First-principles data

Task: estimate the transition-state theory on rev-vdW-DF2//r2SCAN+rVV10 result for the reaction [C4H9O3P]H* + MoF6 → [C4H9O3P]MoF5* + HF at a full inhibitor layer of butylphosphonic acid (bound by BuPO3H2 → PC4H10O3* + ½ H2; 5.6 per nm²), less one molecule per cell, on bare (100) face of TiN (1.78 nm² periodic slab, gas held at 10 Pa) (remark: not checked against measurements; from a constrained structure, not a true saddle; the adsorbed precursor is ionized, so this holds only at about one per cell; the top may be a constrained point on the way into the layer; with estimated vibrations).
Answer: Arrhenius activation energy at 400 °C, relative to the adsorbed state 0.34 eV and log10 of the first-order rate constant for reaction of the adsorbed species, in s⁻¹, at 400 °C 9.6

Q: What does transition-state theory on r2SCAN+rVV10 give for the reaction Hf(NMe2)4 → C8H23HfN4* + H* (by C-H scission; Hf(NMe2)4 = tetrakis(dimethylamido)hafnium) at a full inhibitor layer of methanesulfonic acid (bound by MeSO3H → CH3SO3* + ½ H2; 5.7 per nm²), less one molecule per cell, on clean Ru(0001) (1.57 nm² periodic slab, gas held at 10 Pa) (remark: not checked against measurements; the inhibitors move aside, over an unknown barrier; with estimated vibrations)?
A: The Arrhenius activation energy at 250 °C, relative to the adsorbed state is 0.76 eV, the base-10 logarithm of the Arrhenius A factor for reaction from the adsorbed precursor state in s⁻¹ at 250 °C is 13.1, the log10 of the first-order rate constant for reaction of the adsorbed species, in s⁻¹, at 250 °C is 5.8 and the log10 of the reaction probability at 250 °C is -3.7.

Task: estimate the transition-state theory on rev-vdW-DF2//r2SCAN+rVV10 result for the reaction WF6 → WF5* + F* at a full inhibitor layer of acetic acid (bound by AcOH + NH2* → C2H3O2* + NH3; 4.3 per nm²), less one molecule per cell, on a-Si₃N₄ slab terminated by NH₂ (4.3 nm⁻²) and NH (4.3 nm⁻²) (1.16 nm² periodic slab, gas held at 10 Pa) (remark: not checked against measurements; its edge-sharing tetrahedra may be unusually reactive; one patch of a glass that a learned potential made; the slab has a lower form; with estimated vibrations).
Answer: Arrhenius activation energy at 400 °C, relative to the adsorbed state 0.69 eV, log10 of the first-order rate constant for reaction of the adsorbed species, in s⁻¹, at 400 °C 7.6, log10 of the rate constant of the reverse reaction in s⁻¹ at 400 °C 4.7 and lg(rf / s⁻¹) per site, reverse reaction excluded, T = 400 °C -2.3

Task: estimate the transition-state theory on ωB97M-V//r2SCAN+rVV10 result for the reaction O-H* + MoO2Cl2 → O-MoO2Cl* + HCl at a full inhibitor layer of acetic acid (bound by AcOH + OH* → C2H3O2* + H2O; 3.4 per nm²) on amorphous SiO₂ with 4.1 OH per 100 Å² of surface (1.45 nm² periodic slab, gas held at 10 Pa) (remark: not checked against measurements; one patch of a glass that a learned potential made; the slab has a lower form; with estimated vibrations).
Answer: Arrhenius activation energy at 400 °C, relative to the adsorbed state 1.42 eV, log10 of the first-order rate constant for reaction of the adsorbed species, in s⁻¹, at 400 °C 2.6, log10 of the rate constant of the reverse reaction in s⁻¹ at 400 °C 7.7 and log10 of the reaction probability at 400 °C -9.3